Simulation summary

rhombohedral ScAsSe2Te (space group R3m, #160), in the unit cell of ScSbSe2Te by PBE+D3(BJ) -> ⟨dNN⟩ 2.760 Å, As-site bond length averaged over the 6 nearest neighbours 2.805 Å
B2 ScCd (space group Pm-3m, #221) by GGA-PBE -> density of states N(E) averaged over approximately EF ± 0.2 eV 1.050 states/eV per atom, average electron speed at the Fermi level 3.351 10⁵ m/s, modulus of rigidity (Hill average) 31.62 GPa, E_VRH 81.98 GPa, C11 84.05 GPa, C12 58.57 GPa